{"formula": "PbMn2I6", "sg": "C2/m, no. 12", "case": "neutral V_I center (next to 1 Mn and 2 Pb), cell size N_atoms = 36", "xc": "r²SCAN+D3(BJ)", "mean outward displacement of first-shell atoms from the defect site [Å]": -0.139, "largest displacement of a host atom [Å]": 0.451}
{"formula": "SnSi6C2Ge5", "sg": "R3m, no. 160", "case": "Pb_Si center (site 5 of 6), on 1 of 18 sublattice sites", "xc": "GFN1-xTB (tight binding)", "near-Fermi-level density of states (DOS, window half-width ≈ 0.4 eV) [states/eV per atom]": 0.118}
{"formula": "Cd2HgZn2Te5", "sg": "Cm, no. 8", "case": "neutral V_Cd center (site 2 of 2), 30-atom simulation cell, with respect to the elemental phases", "xc": "LAK", "remark": "doubtful: it includes the strain energy of another functional's geometry", "defect formation energy [eV]": 2.1}
{"formula": "In4Ga4SSe7", "sg": "P1", "xc": "LC-ωPBE", "calculated widest band gap in the vicinity of the Fermi level [eV]": 5.906, "calculated gap between the highest occupied and lowest unoccupied levels [eV]": 5.906}
{"formula": "WAlN2", "sg": "P3m1, no. 156", "xc": "DFT-r2SCAN", "unit cell dimension a [Å]": 3.017, "c lattice constant [Å]": 11.28}
{"formula": "(001) strontium metavanadate surface", "sg": "C2/c, no. 15", "case": "5.6 Å thick", "xc": "PBEsol+U", "ionization energy [eV]": 7.7}
{"formula": "NiAu2Sn4", "sg": "C2/m, no. 12", "xc": "DFT-PBEsol", "near-Fermi-level density of states (DOS, window half-width ≈ 0.2 eV) [states/eV per atom]": 0.379}
{"formula": "Sn2Si5C4Ge3", "sg": "Cm", "case": "P substituting for Ge (next to 4 Si), 11.1% P", "xc": "optB88-vdW", "near-Fermi-level density of states (DOS, window half-width ≈ 0.4 eV) [states/eV per atom]": 0.167}
{"formula": "BeZn2Hg2Te5", "sg": "P1, no. 1", "xc": "OFR2", "remark": "doubtful: it includes the strain energy of another functional's geometry", "excess enthalpy over a mechanical mixture of I-4 BeZn4Te5 and I-4 BeHg4Te5 [meV per atom]": 3.604}
{"formula": "ZrFe4Al8", "sg": "C2/m", "case": "neutral Al vacancy (12-fold site), 26-atom cell, from the pure elements", "xc": "DFT-HSE06", "remark": "doubtful: it includes the strain energy of another functional's geometry", "defect formation energy [eV]": 2.1}
{"formula": "HfZr2CrN4", "sg": "I-4m2", "xc": "DFT-PBEsol", "near-Fermi-level density of states (DOS, window half-width ≈ 0.4 eV) [states/eV per atom]": 0.393, "DOS spin polarization near EF [%]": 26.46, "largest on-site spin moment [μ_B]": 2.519}
{"formula": "Bi2OS2", "sg": "P4/nmm", "xc": "HSE06+D3(BJ)", "onset energy of strong light absorption (abs. coeff. 10/μm) [eV]": 1.874, "reflectance at 589 nm [%]": 43.32, "refractive index at 589 nm": 4.623, "absorption index k at 589 nm": 1.004, "refractive index at 193 nm": 1.482, "absorption index k at 193 nm": 2.496}
{"formula": "CsAg2Br2Cl", "sg": "Ama2, no. 40", "xc": "DFT-r2SCAN", "electron effective mass [m₀]": 0.40}
{"formula": "chalcopyrite copper indium diselenide", "sg": "I-42d, no. 122", "case": "Sb_In center, with 25% antimony", "xc": "HISS", "calculated widest band gap in the vicinity of the Fermi level [eV]": 0.767, "calculated gap between the highest occupied and lowest unoccupied levels [eV]": 0.767, "observed": "undoped CuInSe2 (chalcopyrite, I-42d): band gap = 1.04 eV"}
{"formula": "(110) Zr2Ni2GeSb surface", "sg": "I-42d, no. 122", "case": "6.3 Å thick", "xc": "PBEsol+DMFT", "highest long-lived on-site d-electron moment in the paramagnetic (PM) phase [μ_B]": 0.037, "maximum equal-time d-shell moment [μ_B]": 1.021, "quasi-particle mass in units of the bare band mass": 1.045}
{"formula": "UB2C", "sg": "Pmma", "case": "(001) surface, 4.1 Å film", "xc": "DFT-r2SCAN", "surface formation energy [J m⁻²]": 3.1}